Mo₄Ir₂PtAg (#25) by SG4 → E_f -0.13 eV atom⁻¹
PbHfO3 (Amm2) by PBEsol → E_f -2.56 eV atom⁻¹